Crystal & System & Theory & Remark & Result \\
\hline
the gas-phase reaction SbMe2(vinyl) → SbMe2 + vinyl & - & PBE0-D3(BJ) & not checked against measurements & bond dissociation enthalpy at 298 K 274.8 kJ/mol; reaction entropy at 298 K and 1 bar 173 J/(mol K) \\
a regular Ge-O bond near the interface of GeO2 on Ge(001) & 1.4 Å into the amorphous GeO2 from interface 1, total charge 0, reaction: Ge-O + HF → Ge-F + H-O & r2SCAN+rVV10 + transition-state theory with a kT/h prefactor & one path at one site in one model; may include a change elsewhere in the stack; the bonds that change differ from those named; more than one step, with one saddle converged; not checked against measurements & log10 of the zero-point-corrected reverse rate per second (at 125 °C) 6.1; log10 of the zero-point-corrected reverse rate per second (at 400 °C) 9.1 \\
the gas-phase silylation Ti(N(CH3)2)3Cp + SiH4 → Ti(N(CH3)2)2(SiH3)Cp + HN(CH3)2 & - & transition-state theory with Eckart tunneling on r2SCAN-D4//ωB97X-D3(BJ) & not checked against measurements & log10 of the rate constant in cm³ molecule⁻¹ s⁻¹ (100 °C, high-pressure limit) -30.3; log10 of the rate constant in cm³ molecule⁻¹ s⁻¹ (200 °C, high-pressure limit) -26.7; log10 of the rate constant in cm³ molecule⁻¹ s⁻¹ (300 °C, high-pressure limit) -24.4; log10 of the rate constant in cm³ molecule⁻¹ s⁻¹ (400 °C, high-pressure limit) -22.7 \\
the aqueous cleavage of the Hf-O bond of HfF3-OSi(OH)3 (a cluster model of a silicate of Hf) by water & 3 further explicit waters, in pure water, hydrolysis & r2SCAN-D4/SMD//B3LYP-D4 & this method missed its lab check; no saddle was found, so a constrained structure stands in for it; includes the metal's uptake of water; the metal may hold too few waters; forms with a further bridge, which can be much lower, were left out & Gibbs energy of the transition state relative to the separated reactants (Hf-O breaks, 25 °C) -27.6 kJ/mol \\
amorphous TiO2 with 4.1 OH per 100 Å² of surface & reaction O-H* + MoF6 → O-MoF5* + HF (with that O pulled off the surface in the product's settled form), cell footprint 1.46 nm² & ωB97M-V//r2SCAN+rVV10 & not checked against measurements; one patch of a glass that a learned potential made & reaction energy (from the separated reactants to the adsorbed products) -0.47 eV; reaction energy (from the separated reactants to the separated products) -0.05 eV; reaction energy (from the separated reactants to the separated products, with the surface annealed) -1.07 eV; desorption energy of the gaseous product 0.42 eV \\
marcasite RuP2 & - & RPBE//rev-vdW-DF2 & not checked against measurements & harmonic free energy of formation at 200 °C (from solid Ru and black phosphorus) -0.580 eV/atom; harmonic free energy of formation at 300 °C (from solid Ru and black phosphorus) -0.574 eV/atom; harmonic free energy of formation at 400 °C (from solid Ru and black phosphorus) -0.568 eV/atom \\
perovskite SrTiO3 with 2 Y substituting for Ti and 1 O vacancy per 4 formula units & lowest-energy configuration found, zero stress, space group Pm, pseudocubic axes a ≤ b ≤ c, single-domain response at 0 K and constant strain & DFT-LDA & the same calculation in r2SCAN+rVV10 missed its lab check; omits the quantum motion that keeps real SrTiO3 non-polar & permittivity between fields of ±1 MV/cm (along a) 23.2; polarization induced by 1 MV/cm (along a, in the stiffer sense) 1.96 μC/cm²; energy density stored at 1 MV/cm (along a, in the stiffer sense) 0.98 J/cm³; polarization induced by 1 MV/cm (along a, in the softer sense) 1.97 μC/cm²; energy density stored at 1 MV/cm (along a, in the softer sense) 0.98 J/cm³ \\
SiMe2(NMe2)2 adsorbed on AlN(0001), with NH2 on three in four of the top Al atoms and NH3 on the rest & coverage 1.00 per nm², intact & ωB97M-V//r2SCAN+rVV10 & not checked against measurements; the slab has an unscreened polarization field & adsorption energy (negative if bound) -0.68 eV \\